Formula; Symmetry; Method; Mean atomic volume [Å3/atom]
InSn8; Imma; r2SCAN+rVV10; 38
tetragonal Rb2CdF4; I4/mmm, #139; r2SCAN+rVV10; 19